Within DD-PBE0 on HSE06 geometries, a vacancy of As next to a vacancy of Ga in zinc-blende GaAs (space group F-43m) (charge +1, spin 1/2, about Cs symmetry, nucleus: As with 4 Ga at 2.45 to 2.47 Å, 4.08 Å from the atom with the most spin, mean of 2 alike) (remark: sensitive to the k-mesh; the isotropic part lacks core polarization) is found to have an isotropic ⁷⁵As hyperfine coupling a of 9.77 MHz and an axial ⁷⁵As hyperfine coupling b (A∥ = a + 2b) of 17.8 MHz.